Q: What does DFT-PBEsol give for C(N) in rocksalt TiN (1 in every 16 substituted)?
A: The lattice constant a is 4.211 Å, the mean distance from the doped site to its 6 nearest neighbours is 2.091 Å and the change in volume per atom is 0.364 %.

Q: What does DFT (LDA) give for Si(B) in InAl2BSb4 (space group R3m, #160) (1 in every 4 substituted)?
A: The lattice constant a is 4.275 Å, the lattice constant c is 41.73 Å, the mean distance from the doped site to its 4 nearest neighbours is 2.734 Å and the change in volume per atom is 2.280 %.